Calculated properties

baddeleyite (ZrO₂), Ce_Zr defect by r²SCAN (remark: this charge state isn't settled) → QTAIM charge of the Ce atom with the defect in the +2 charge state 2.40 e
aqueous reduction reaction [TeO₂(OH)₄]²⁻ + 2 H⁺ + 2 e⁻ ⟶ [TeO₃]²⁻ + 3 H₂O by DLPNO-CCSD(T)/CBS//B3LYP-D4 plus ωB97M-V/SMD solvation with no outer waters (remark: the same calculation in ωB97M-V/SMD missed its lab check; the method's mean absolute error on like measurements is 0.29 V) → standard potential E° vs. SHE 1.06 V
NH₂/NH-terminated β-Si₃N₄(0001) (6.0 NH₂/nm², 6.0 NH/nm²), etch step (*N)2(*NH)Hf(NH2) + HF(g) + H2O(g) → (*N)2(*NH)HfF + H2O(g) + NH3(g) (HF replacing NH2, with H2O as the proton's relay; Hf in place of the reacting Si atom; the site also has a dative bond to *NH), lateral cell size: 1.50 nm² by rev-vdW-DF2//r2SCAN+rVV10 (remark: not checked against measurements; a proton is already shared or passed in the adsorbed state) → co-adsorption energy of the two reactant molecules (negative if bound) -1.68 eV
ZnMgO₂ (space group Pmc2₁), Cr_Zn defect, atomically ordered alloy by r²SCAN → d_min(Cr–O), q = +1 1.91 Å, off-center displacement of Cr (charge state +1) 0.09 Å, d_min(Cr–O), q = 0 1.98 Å, off-center displacement of Cr (charge state 0) 0.19 Å
the aqueous cleavage of the Si-H bond of Si(SiH3)3-H (a cluster model of silicon) by OH⁻, 1 further explicit water, etchant at 1 mol/L, associative path by PBE0-D3(BJ)/SMD//B3LYP-D4 (remark: this method missed its lab check; with so few waters the separated reactants lie too high, so the etchant seems too reactive) → Gibbs free energy of the reactant complex relative to the separated reactants at 25 °C 29.1 kJ mol⁻¹, activation free energy from the separated reactants to the first transition state (Si–O bond formation) at 25 °C 38.6 kJ mol⁻¹, G(adduct intermediate) − G(separated reactants) at 25 °C 11.5 kJ mol⁻¹, ΔG(TS2, Si–H cleavage + H transfer) vs. separated reactants at 25 °C 49.9 kJ mol⁻¹, ΔG(separated reactants → product complex) at 25 °C -53.5 kJ mol⁻¹
4H-SiC (space group P63mc), B on Si's site next to Mg on Si's site, 4H polytype, charge 0, spin 3/2, on the quasi-cubic site of Si and the quasi-cubic site of Si, about C1 symmetry, nucleus: Si with 4 C at 1.85 to 1.88 Å, 5.08 Å from the atom with the most spin by HSE (remark: the ground state is unsure; the isotropic part lacks core polarization) → ²⁹Si isotropic hyperfine coupling constant 10.1 MHz, ²⁹Si dipolar hyperfine coupling T (A∥ = a_iso + 2T) -0.35 MHz
clean c(4×4)β surface of AlAs(001), reaction PH3(g) → PH2* + H* (dissociative adsorption) at the two atoms of one dimer (bare As and bare As), the block's centre dimer, cell area 1.28 nm² by HSE06-D3(BJ)//r2SCAN+rVV10 (remark: not checked against measurements) → reactant adsorption energy (negative if bound) -0.36 eV
CH₃O adsorbed on the Ru(0001) surface with 1.9 preadsorbed Cp ligands per nm², periodic surface cell of 1.59 square nanometres by rev-vdW-DF2 (remark: this method missed its lab check on clean surfaces) → E_form (ref. CH₄(g), H₂O(g), H₂(g)) 0.47 eV
amorphous In-Ga oxide (In:Ga = 1:2), Ga atom (neighbours O at 1.85, 1.85, 1.85 and 1.87 Å; nearest metal Ga at 2.94 Å; 2.57 Å from the defect) at an O vacancy (charge +2; the missing O was bonded to 3 Ga; nearest metals Ga at 2.2 Å, Ga at 2.6 Å, Ga at 2.6 Å, Ga at 3.1 Å and Ga at 3.2 Å) by LAK ΔSCF on r2SCAN geometries (remark: not checked against measurements; a learned potential made the glass; includes a lasting rearrangement of the glass; without the cell's charged background, about 0.2 eV higher per unit of positive charge) → XPS chemical shift ΔE_b of the Ga 2p level relative to its mean in the defect-free film 0.53 eV
tetragonal P42/nmc Hf₀.₅Zr₀.₅O₂ with Na substituting 6.25% of the cation sites and charge-compensating vacancies on 4.69% of the O sites, zero stress, one Hf₁₅Zr₁₅Na₂O₆₁ special quasirandom structure (SQS) by HSE06 on r2SCAN+rVV10 geometries (remark: not checked against measurements; the tetragonal cell is distorted, and is tetragonal only on average) → energy of the highest filled state with respect to the polar Pca2_1 phase's, with the anions as the alignment reference -0.17 eV, anion-aligned conduction band edge, with the polar Pca21 phase's conduction band edge as zero 0.10 eV
Al₂O₃ film on the As-terminated In₀.₅Ga₀.₅As(001) substrate, Al atom (bonded to 5 O at 1.84 to 2.21 Å and 1 As at 2.59 Å; bonded to the added O; 1.3 Å into the amorphous Al2O3 from the interface) at an As dangling bond (backed by one Al, one Ga and one In) with added OH (charge -2; 0.1 Å into the In0.5Ga0.5As from the interface) in a stack by PBEsol ΔSCF on HSE06 geometries (remark: atoms' shifts narrowly missed their lab check; one small model of the interface; the alloy is an ordered stand-in; the passivant doesn't stay bonded at the defect; the defect has rebonded away from its first site; the frozen core made Al's shifts 12% off in test molecules) → core-level shift (CLS) of Al 2p from its mean binding energy inside the pristine (defect-free) amorphous Al₂O₃ -0.99 eV, Al 2p core-level shift in the initial-state approximation, relative to the average for atoms inside the amorphous Al₂O₃ in the absence of the defect -0.18 eV, total minus initial-state Al 2p BE shift, both measured from the mean line inside the amorphous Al₂O₃ with the defect absent -0.81 eV
HfZrO4 (space group Pc), Al on Hf's site next to Ti on Hf's site, polar orthorhombic phase, Hf and Zr in alternate (001) planes, charge 0, spin 1/2, about C1 symmetry, nucleus: Hf with 7 O at 2.05 to 2.30 Å, 3.61 Å from the atom with the most spin by HSE (remark: a lower, rearranged state exists; the isotropic part lacks core polarization) → isotropic hyperfine coupling constant of ¹⁷⁷Hf -7.24 MHz, axial part (A∥ − A_iso)/2 of the ¹⁷⁷Hf hyperfine tensor 0.39 MHz
antipolar orthorhombic HfO₂ (Pbca) with 3.12% C substitution on the anion sublattice and 3.12% compensating vacancies on the O sublattice, Hf₃₂C₂O₆₀ cell at its equilibrium lattice parameters by r²SCAN (remark: not checked against measurements) → shortest pseudocubic lattice parameter 5.035 Å, intermediate pseudocubic lattice parameter 5.086 Å, pseudocubic long-axis length 5.209 Å
clean Mo(110), band of the up-and-down vibration of H bonded to three Mo (mixed with the in-plane vibration of H bonded to three Mo; one mode per cell) at the reacting site before the step F* + H* → HF (earlier: HF dissociates at a bond to H), slab model with a cell area of 1.1 nm² by rev-vdW-DF2 (remark: not checked against measurements) → infrared intensity per cell for polarization perpendicular to the surface 0.6 km/mol
bare tetragonal W2N(001), of the β-Mo2N type, ordered monolayer of the thiol C10H5F17S (R-SH → RS* + ½ H2, R = 1H,1H,2H,2H-perfluorodecyl), 3.64 molecules per nm², 2 per cell by optB88-vdW on rev-vdW-DF2 geometries (remark: not checked against measurements; noisy by about 0.05 eV) → WF of the uncoated surface 4.24 eV
amorphous In-Zn-O with In:Zn = 1:2, O atom (bonded to 1 In and 3 Zn; 2.78 Å from the defect) at an O vacancy holding two H (charge 0; as two H on metals; the missing O was bonded to 2 In and 2 Zn; nearest metals Zn at 1.9 Å, In at 2.4 Å, Zn at 2.6 Å, In at 2.8 Å and Zn at 3.0 Å) by HSE06 on r2SCAN geometries (remark: such values missed their lab check; a learned potential made the glass) → ¹⁷O quadrupolar coupling constant C_Q 1.51 MHz
pre-reactive complex for the protonolysis reaction Ta(OH)Cl₄ + H₂O → Ta(OH)₂Cl₃ + HCl in the gas phase, spin multiplicity 1 by ωB97X-D3(BJ) → r_H–Cl (bond formed during the reaction) 2.71 Å, Mayer bond order of the H–Cl bond formed in the reaction 0.00
monoclinic HfO₂ (space group P2₁/c), Liᵢ-Y_Hf complex, charge 0, atom: Y with 7 O at 2.16 to 2.38 Å, part of the defect by r2SCAN ΔSCF (remark: such values missed their lab check, which had only other elements) → Y 3d core-level shift with respect to Y_Hf in the -1 charge state 0.32 eV, Y 3d initial-state CLS vs. Y_Hf (q = -1) 0.32 eV, final-state relaxation contribution to the Y 3d BE shift (reference: Y on the Hf sublattice at charge -1) 0.00 eV
amorphous HfO2 on amorphous In3GaZn2O8, Hf atom (bonded to 6 O at 2.04 to 2.24 Å and 1 Hf at 3.73 Å; 2.1 Å from the defect's centre; 6.0 Å into the amorphous HfO2 from the other interface) at an O vacancy (charge 0; 4.4 Å into the amorphous HfO2 from the interface) in a stack by HSE (remark: one small model of the interface) → ground-state IAO charge of Hf 1.26 e
solid Cr(C10H12O)(CO)3 (C10H12O has SMILES OC1CCCc2ccccc21), molecular solid crystallizing in P21/c, primitive cell containing 8 formula units by rev-vdW-DF2 → average Cr-C bond distance 2.094 Å, shortest intermolecular oxygen–hydrogen contact distance 1.76 Å, shortest intermolecular carbon–hydrogen contact distance 2.61 Å, minimum intermolecular O–O distance 2.74 Å, shortest intermolecular chromium–carbon contact distance 4.33 Å
borophosphosilicate glass with three B and two P to 14 Si (modelled as Si28B6P4O75), reaction B-O + CH3OH → B-OCH3 + H-O of one molecule with one B-O bond, at one 1.35 Å bond picked for a low product, with the attacked B bonded to 3 O, and the leaving O to 1 B and 1 Si at an angle of 155° to the bond by r2SCAN on r2SCAN+rVV10 geometries (remark: barely checked against measurements; the glass is a bond-switching model; probably about 0.2 eV too low, to judge by coupled cluster on molecules; a higher saddle may lie on the way) → E_TS (vs. free gas + empty glass) 1.18 eV, barrier to reaction from the molecule's energetically most favourable state beside the bond 1.53 eV
amorphous Ga-Zn-O with Ga:Zn = 2:1, O atom (bonded to 3 Ga at 1.84 to 1.91 Å), defect-free, melt-quenched sample 8 by r2SCAN with semicore states (remark: such values missed their lab check; a learned potential made the glass) → ¹⁷O quadrupolar coupling constant C_Q 5.21 MHz
amorphous In-Zn oxide (In:Zn = 2:1), In atom (with a share of the trapped electrons; neighbours O at 2.12, 2.13, 2.16 and 2.47 Å; nearest metal In at 3.07 Å; 1.64 Å from the defect) at an O vacancy (charge 0; the missing O was bonded to 3 In; nearest metals In at 1.6 Å, In at 2.0 Å, In at 2.1 Å, Zn at 3.6 Å and Zn at 3.6 Å) by r²SCAN (remark: such values missed their lab check, which had only other elements; a learned potential made the glass; the sign means little, as η is near 1) → ¹¹⁵In NQCC (C_Q) -105 MHz, asymmetry parameter η of the electric field gradient tensor 0.84
RhSi (space group Pnma), vacancy-assisted Be migration, substitutional on the Si site, paired with a Si vacancy, b < a < c setting by optB86b-vdW on r2SCAN geometries (remark: not checked against measurements) → solute–vacancy binding energy (positive = attractive) 0.06 eV